Computed values

beta-Ga2O3 (C2/m), Al on Ga's site next to Fe on Ga's site | PBE0 | (+/0) thermodynamic transition level above the valence band edge: 1.01 eV | (0/-) thermodynamic transition level above the valence band edge: 4.15 eV
Sr3Nb2O7 (I4/mmm), (101) surface, ending in half a plane of Sr over O, Sr and O | DFT (r2SCAN) | out-of-plane displacement of outer strontium atoms (positive away from the slab centre): -0.30 Å
In0.75Mo0.25N (P63mc), chemically disordered alloy | DFT (r2SCAN) (remark: The cell didn't keep the structure that is given, since its atoms moved up to 1.2 Å from their sites, so its values are those of a distorted form) | ΔH_f: 0.0 eV/atom
rubidium sodium manganese oxide (Rb2NaMnO4) (P21/m), (100) surface, Na-terminated, with 2 O beneath, from the bulk band edges | hybrid DFT (HSE06) | VBM depth below vacuum: 4.6 eV
indium gallium zinc oxide (InGaZnO4) (P2/m), (Sn_{Ga}–Sn_{In}) defect complex, ordered alloy | hybrid DFT (HSE06) | binding energy E_b (Fermi energy at the valence band edge, positive = bound): -0.34 eV | binding energy E_b (Fermi energy at mid-gap, positive = bound): -0.34 eV | binding energy E_b (Fermi energy at the conduction band edge, positive = bound): -0.34 eV | binding energy E_b (neutral pair from neutral constituents, positive = bound): -0.34 eV
yttrium aluminum carbide (YAl3C3) (P63/mmc) | DFT (r2SCAN) | minimum aluminum–carbon bond distance d_min: 1.97 Å | minimum yttrium–carbon bond distance d_min: 2.55 Å
Mg2Co3O8 (P-1), (001) surface, ending in Mg over 4 O | r2SCAN+U | Co magnetic moment (topmost sites, within atomic spheres): 0.89 μB
B-Ta2O5, Si_{Ta} defect, at the chemical potential limit most favorable to the defect | r2SCAN with HSE06 band edges | formation energy with the Fermi level at midgap: 1.99 eV
Ba2Cu(OH)6 (P21/c), (010) surface, ending in H over half a plane of O4H2 and BaH, from the bulk band edges | DFT (r2SCAN) | EA: 2.1 eV
SrLaO2(O2) (Cm), (110) surface, O-terminated, with O and La beneath, from the bulk band edges | hybrid DFT (HSE06) | VBM depth below vacuum: 7.3 eV
BiGaF6 (R-3), (01-12) surface, ending in F over 2 F, from the bulk band edges | DFT (r2SCAN) | EA: 3.2 eV
tetragonal ZrO2, O-vacancy-assisted migration of O-site F, 3+ charge state | RPA+ on HSE06's orbitals (remark: The guest and the vacancy have formal charges of one sign, so they may repel, and be kept together only by the definition; this method missed its lab check) | migration energy within the (0 0 1) plane: 0.60 eV
cobalt gallium germanide (Co3Ga2Ge) (Cmmm), (010) surface, Ga-terminated, with Co beneath | DFT (r2SCAN) | E_surf: 1.4 J m-2
Ba2PdO3 (Immm), (001) surface, ending in O over Ba, from the bulk band edges | hybrid DFT (HSE06) | VBM depth below vacuum: 3.3 eV
strontium ruthenium oxide (Sr2RuO5) (Pnma), (100) surface, terminated by 2 O, with Sr (out of SrRu), O, Ru (out of SrRu) and SrO beneath | DFT (r2SCAN) | out-of-plane displacement of outer oxygen atoms (positive away from the slab centre): -0.10 Å
calcio-olivine (Ca2SiO4), H_{i} defect | hybrid DFT (HSE06) | (+/-) thermodynamic transition level above the valence band edge: 3.86 eV | (+/-) thermodynamic transition level below the conduction band edge: 2.09 eV